Formula & Case & Theory & Remark & Activation energy E_a with respect to the adsorbed reactant state [eV] & Transition-state energy relative to the separated reactants [eV] & Backward activation energy E_a,b (adsorbed products as reference) [eV] \\
\hline
SiO₂(101) surface in the α-cristobalite phase with a silanol number of 4.9 OH/nm² (single silanols) & etch step (*O)3Si(SH) + HF(g) + H2O(g) → (*O)2SiF(SH) + *OH + H2O(g) (HF breaking the Si-O back bond, with H2O as the proton's relay), computational cell spanning 1.63 nm² in the surface plane & HSE06-D3(BJ)//r²SCAN+rVV10 with a ωB97M-V cluster correction & r2SCAN+rVV10 missed its lab check on barriers & 1.41 & 0.16 & 0.18 \\